Calculations on triclinic C20H16N4O16Yb2 in P-1 with hybrid DFT (HSE06) yield a computed band gap of 3.37 eV. With hybrid DFT (HSE06), we obtain for orthorhombic CsGd2F7 in Cmmm a computed band gap of 8.63 eV. With hybrid DFT (HSE06), we obtain for rhombohedral Sn3P4 in R-3m a computed band gap of 0.00 eV. With hybrid DFT (HSE06), we obtain for CaCdPb in P-62m a computed band gap of 0.00 eV. With hybrid DFT (HSE06), we obtain for monoclinic NaTlIn2Br4 in P2/m a computed band gap of 1.87 eV. Calculations on double perovskite Nd2MgIrO6 with hybrid DFT (HSE06) (remark: 4f levels left out) yield a computed band gap of 1.52 eV. With DFT (r2SCAN), we obtain for MgZr5 in Cmmm a computed band gap of 0.00 eV. With hybrid DFT (HSE06), we obtain for monoclinic Tl2UTe3 in C2/m a computed band gap of 0.98 eV.